| compound | space group | theory | B_0 [GPa] |
|---|---|---|---|
| CuInPb₂ | P4/mmm | MACE-MPA-0 (machine-learned potential) | 43 |
| CuSe | F4̄3m | GGA-PBEsol | 80 |
| CdMg₃O₄ | Pm | CHGNet 0.3.0 (machine-learned potential) | 100 |
| InLi₄O₆V | Cm | PET-OMat-S (machine-learned potential) | 53 |